Crystal & Space group & Functional & Volume after relaxation with a machine-learning interatomic potential instead of DFT [Å3/atom] & E_f (MLIP energy and geometry, not DFT-relaxed) [eV/atom] & ΔE_MLIP vs. competing phases (MLIP-relaxed, not DFT-relaxed) [meV atom⁻¹] \\
\hline
Ti12SnSi3O4 & Im-3, cubic & a learned potential, on a structure that the potential relaxed and DFT didn't & 13.50 & -1.368 & 127 \\
V2OF8 & P1 & a learned potential, on a structure that the potential relaxed and DFT didn't & 12.45 & -2.631 & 13 \\